## wurtzite GaN [P63mc], Be on Ga's site next to Fe on Ga's site, charge 0, spin 3, about C1 symmetry, nucleus: Ga with 4 N at 1.95 Å, 3.17 Å from the atom with the most spin
HSE06 results
remark: a state with opposed spins is lower; not HSE06's ground state; the isotropic part lacks core polarization
smallest-magnitude principal value of the ⁶⁹Ga hyperfine tensor: 4.18 MHz
middle principal value of A(⁶⁹Ga) by magnitude: 4.79 MHz
largest-magnitude principal value of the ⁶⁹Ga hyperfine tensor: 7.00 MHz